Simulation summary

According to r²SCAN+rVV10, Ba2SrZn2Ga2 (#166) has a formation energy of -0.4 eV per atom.
At the r²SCAN level, ScHf2NbCo8 (#160) shows a bulk modulus of 178 GPa.
At the r²SCAN level, Sc2MgSnC (P4/mmm) shows a volume of 18 Å³ per atom.
According to r²SCAN, Ca2Ni2Ag (Immm) has an elastic constant (C44) of 23.8 GPa, an elastic constant (C55) of 25.9 GPa and an elastic constant (C66) of 44.3 GPa.
At the r²SCAN level, Mn6Ni16As7 (#225) shows an elastic constant (C11) of 269 GPa, an elastic constant (C12) of 124 GPa and an elastic constant (C44) of 76.6 GPa.
According to r²SCAN, Ni4PdPt4 (#139) has a site moments (Ni) of 0.99 μB, a site moments (Pd) of 0.34 μB and a site moments (Pt) of 0.36 μB.
According to r²SCAN, CaMg6Zr (#187) has a colour CIELAB (L*) of 80, a colour CIELAB (a*) of 0.00, a colour CIELAB (b*) of -7 and a colour CIELAB (C*) of 7.
According to r²SCAN, TmRuGe (#62) has a quadrupole coupling size (Ge) of 28.1 MHz and a highest NQR line (Ge) of 4.68 MHz.
At the r²SCAN level, La2Pd4GaSi3 (#115) (remark: metallic, and in good metals electrons carry most of the heat) shows a bulk over shear modulus of 2.89, a longitudinal sound speed of 4.88 km/s, a transverse sound speed of 2.38 km/s, a mean sound speed of 2.67 km/s, a Debye temperature of 300 K and a minimum lattice thermal conductivity of 0.76 W/(m K).
According to r²SCAN, ScTi2P (#63) has a reflectance (450 nm) of 44 %, a reflectance (550 nm) of 45 %, a reflectance (633 nm) of 51 % and a reflectance (650 nm) of 51 %.
According to r²SCAN+rVV10, TlInI2 (#38) has a bulk over shear modulus of 2.05, a longitudinal sound speed of 2.21 km/s, a transverse sound speed of 1.20 km/s, a mean sound speed of 1.34 km/s, a Debye temperature of 120 K and a minimum lattice thermal conductivity of 0.23 W/(m K).
According to HSE06, C9H9N3O5 (P-1) has a calculated band gap of 3.2 eV.
At the r²SCAN level, VWCr2 (#216) shows a volume of 13 Å³ per atom.
According to r²SCAN, CsCl-type ScCu has an elastic constant (C11) of 144 GPa, an elastic constant (C12) of 72.3 GPa and an elastic constant (C44) of 51.7 GPa.
According to r²SCAN+rVV10, TaNbSe (#129) has a width of hyperbolic range of 0.00 eV and a mean interband ε2 from 800 to 2500 nm of 39.
According to r²SCAN, YZn4 (#63) has a bulk modulus of 85 GPa.
According to r²SCAN+rVV10, YBiTe (#139) has a wavelength (dip in reflectance) of 650 nm and a reflectance (dip in reflectance) of 30 %.
According to r²SCAN, Ba2Au4InSi3 (#115) has a mean Bader charge (Ba) of 1.30 e, a mean Bader charge (Au) of -0.93 e, a mean Bader charge (In) of 0.48 e and a mean Bader charge (Si) of 0.21 e.
According to r²SCAN+rVV10, Sc4SbTe3 (Cmmm) has a mean Bader basin volume (Sc) of 12.5 Å³, a mean Bader basin volume (Sb) of 37.9 Å³ and a mean Bader basin volume (Te) of 38.0 Å³.
At the r²SCAN level, Ba6PtRu2O12Cl2 (P-3m1) shows an electron effective mass of 4.20 electron masses.
At the r²SCAN level, HfVGe (I4/mmm) shows an electrons per atom (filled shells, Hf 5d) of 3.2, a band centre from the Fermi level (filled shells, Hf 5d) of -2.14 eV, an electrons per atom (filled shells, V 3d) of 3.9, a band centre from the Fermi level (filled shells, V 3d) of -1.57 eV, an electrons per atom (filled shells, Ge 4s) of 1.3 and a band centre from the Fermi level (filled shells, Ge 4s) of -9.38 eV.
At the r²SCAN level, TiMoGa6 (#123) shows an elastic constant (C11) of 226 GPa, an elastic constant (C12) of 122 GPa, an elastic constant (C13) of 60.6 GPa, an elastic constant (C33) of 248 GPa, an elastic constant (C44) of 80.7 GPa and an elastic constant (C66) of 122 GPa.
According to r²SCAN, GaSb4F13 (#82) has a calculated band gap of 5.1 eV.
According to r²SCAN+U, Sr4FePtO8 (#65) has an elastic constant (C44) of 61.7 GPa, an elastic constant (C55) of 58.0 GPa and an elastic constant (C66) of 61.4 GPa.
At the r²SCAN level, Sr3Pd2P3 (#63) shows an absorption of a small sphere in water (400 to 700 nm) of 13 μm²/μm³ and an absorption of a small sphere in water (700 to 1350 nm) of 6.9 μm²/μm³.
According to r²SCAN+rVV10, UHfS4 (Imma) has an electrons per atom (filled shells, U 6d) of 2.3, an electrons per atom (filled shells, U 5f) of 2.9, a band centre from the Fermi level (filled shells, U 5f) of -1.16 eV, an electrons per atom (filled shells, Hf 5d) of 2.6, an electrons per atom (filled shells, S 3p) of 4.5 and a band centre from the Fermi level (filled shells, S 3p) of -3.30 eV.
According to r²SCAN, Mg3Cu7Zn2 (#166) has a mean Bader charge (Mg) of 1.57 e, a mean Bader charge (Cu) of -0.60 e and a mean Bader charge (Zn) of -0.26 e.
According to r²SCAN, Sc3O3N (P21/m) has an electron mass (along a) of 0.31 m_e and an electron mass (along b) of 0.34 m_e.
At the r²SCAN level, LaPtCuSn2 (#11) shows a permittivity at 633 nm (ε1) of 0.41 and a permittivity at 633 nm (ε2) of 16.
According to r²SCAN, the 237Np Mössbauer spectrum of Ag3Bi3NpS8 (R-3m) has an isomer shift against NpAl2 (Np) of -4 mm/s.
At the HSE06 level, Cu2SnF8 (#12) shows a sizes of the largest moments within atomic spheres (Cu) of 0.82 μB.
At the r²SCAN level, NbNi4 (Imma) shows a states at the Fermi level of 0.39 per eV per atom.